| crystal | system | theory | remark | energy cost of releasing the etch product from the surface into the gas phase [eV] |
|---|---|---|---|---|
| chlorinated monoclinic HfO2(-111), with 9.2 Cl per nm² | reaction Hf(OCH3)2* + 2 Cl* → Hf vacancy + HfCl2(OCH3)2(g) at a top Hf atom (originally bonded to 4 O and 3 Cl), 1.31 nm² cell | ωB97M-V//r2SCAN+rVV10 | not checked against measurements; includes the strain of a crowded layer; may include a rearrangement of the surface | 3.02 |
| HfF4(100) facet | reaction Hf(acnac)2* + 2 F* → Hf vacancy + HfF2(acnac)2(g) (acnac = 4-iminopent-2-en-2-olate) at a top Hf atom (originally bonded to 6 F), 1.52 nm² slab cell | ωB97M-V//r2SCAN+rVV10 | not checked against measurements; a state may be metastable | 4.22 |